Calculated properties

r²SCAN run on Al2Sc (#227), freestanding 0.69-nm-thick (100)-oriented thin film, 7 atomic layers, both faces Al-terminated, 300 K, current along the less conductive in-plane <110> axis (remark: not checked against measurements; the relaxation wasn't fully converged; magnetic here, unlike the bulk, perhaps spuriously; functionals differ widely on its moments) finished: ballistic conductance per width (Fermi level shifted by -0.2 eV) = 3.83 G₀/nm, ballistic conductance per width (Fermi level shifted by -0.1 eV) = 4.27 G₀/nm, ballistic conductance per width (Fermi level shifted by +0.1 eV) = 2.42 G₀/nm, ballistic conductance per width (Fermi level shifted by +0.2 eV) = 2.42 G₀/nm